- B3As2Sb (Imm2, no. 44), (010) biaxial strain, ε = +2.4%: r2SCAN meta-GGA longest distance from B to its first shell of neighbours 2.288 Å, strain normal to the (010) plane -0.586 %
- CrB4 (Immm), -1.6% biaxial strain in the (001) plane: r2SCAN meta-GGA longest distance from B to its first shell of neighbours 1.821 Å, strain normal to the (001) plane 0.253 %
- CoB (Pnma, no. 62): r2SCAN meta-GGA longest distance from B to its first shell of neighbours 2.127 Å
- B5N3PAs (Imm2, no. 44): r2SCAN meta-GGA longest distance from B to its first shell of neighbours 1.937 Å